According to DFT (r2SCAN), Bi on Ce's site in ceria (CeO2) (space group Fm-3m) has a nearest-neighbor Bi-O distance (charge state +1) of 2.27 angstrom and an off-centre displacement of the Bi atom at charge +1 of 0.01 angstrom.